Computed values

According to r2SCAN+SOC, the (0 0 1) facet of NaCl-type indium monotelluride (15.7 Å thick layer) has a density of electronic states g(E) within roughly 0.2 eV on either side of the Fermi level of 0.430 states/eV per atom.
At the DFT (r2SCAN) level, the (10-10) facet of anti-CdI2-type dititanium oxide (10.3 Å thick layer) shows a density of electronic states g(E) within roughly 0.2 eV on either side of the Fermi level of 1.200 states/eV per atom.
At the DFT (LDA) level, the (0 0 1) facet of AuZr2 (space group #139) (17.1 Å thick layer) shows a density of electronic states g(E) within roughly 0.2 eV on either side of the Fermi level of 1.022 states/eV per atom.
At the DFT-PBE level, TiCrC2 (space group #166) shows a density of electronic states g(E) within roughly 0.2 eV on either side of the Fermi level of 0.495 states/eV per atom and an average electron speed at the Fermi level of 2.806 10⁵ m/s.